Calculated properties

* Sc2Te3 (P-31c), p-type carriers: r2SCAN + spin-orbit coupling (remark: The undoped crystal's own electrons and holes change the coefficient by 10 μV/K or more up to 10¹⁸ per cm³ at 300 K, up to 10¹⁹ at 600 K and up to 10²⁰ at 900 K, and the second set's often at heavier doping and lower temperature too. Those values hang on the gap, and on giving electrons and holes the same relaxation time. r2SCAN usually makes a gap too narrow. HSE06 gives these bands a gap of 0.54 eV) thermoelectric power at 300 K and a carrier density of 1e+18 cm⁻³ 277 uV/K, thermoelectric power at 300 K and a carrier density of 1e+19 cm⁻³ 159 uV/K, thermoelectric power at 300 K and a carrier density of 1e+20 cm⁻³ 52 uV/K
* Sr4SbNTe (Cmcm), p-type carriers: r2SCAN + spin-orbit coupling (remark: The undoped crystal's own electrons and holes change the coefficient by 10 μV/K or more up to 10¹⁹ per cm³ at 900 K, and the second set's often at heavier doping and lower temperature too. Those values hang on the gap, and on giving electrons and holes the same relaxation time. r2SCAN usually makes a gap too narrow. HSE06 gives these bands a gap of 1.09 eV) thermoelectric power at 300 K and a carrier density of 1e+18 cm⁻³ 459 uV/K, thermoelectric power at 300 K and a carrier density of 1e+19 cm⁻³ 272 uV/K, thermoelectric power at 300 K and a carrier density of 1e+20 cm⁻³ 123 uV/K, thermoelectric power at 300 K and a carrier density of 1e+21 cm⁻³ 36 uV/K